## SrHCl (space group P4/nmm)
PET-OMAD-S (machine-learned potential) results
C44: 27.79 GPa
Poisson's ratio from the Hill-averaged bulk and shear moduli: 0.255
polycrystalline longitudinal elastic wave velocity vl: 4.514 km s⁻¹
polycrystalline transverse sound velocity: 2.588 km s⁻¹
Debye temperature (elastic): 322.1 K